## BaNi2(AsO4)2 [R-3], (0001) surface, ending in half a plane of Ba over O, from the bulk band edges
HSE06 results
VBM depth below vacuum: 5.94 eV

## tetragonal SrCu₂O₄ [I4₁/a], point defect Er_Sr, host decomposition products as atomic reservoirs
r2SCAN with HSE06 band edges results
remark: further charges may be stable
formation energy at the VBM for charge state +1: -1.56 eV